* monoclinic Al1 Ga1 In4 N6 (space group Pm), under uniaxial strain of +1% in the [100] direction: r²SCAN lowest optical phonon frequency at Γ (imaginary shown as negative) 78.39 cm-1
* CuAgF$_6$ (space group R$\bar{3}$): r²SCAN (remark: doubtful) CBM effective mass 2.13 m0
* MoWO6 (space group Pma2): GGA-PBEsol (remark: doubtful) CBM effective mass 0.37 m0
* Al$_2$In$_4$AsSb$_5$ (space group P3m1), -1% biaxial strain in the (0001) plane: HISS computed E$_g$^dir 0.601 eV, E(ε) − E(0) 2.361 meV per atom, half-trace of the in-plane stress tensor (compression negative) -1.220 GPa